Simulation summary

antiperovskite manganese copper nitride
functional: DFT-r2SCAN
remark: the magnetic order is undecided
net magnetic moment μ: 2.14 Bohr magnetons per atom